Simulation summary

formula & symmetry & system & theory & remark & highest optical phonon frequency at Γ [1/cm] \\
\hline
La2O3 & P-3m1 & on the lattice of Y2O3 & DFT (PBE) & without LO-TO splitting & 510 \\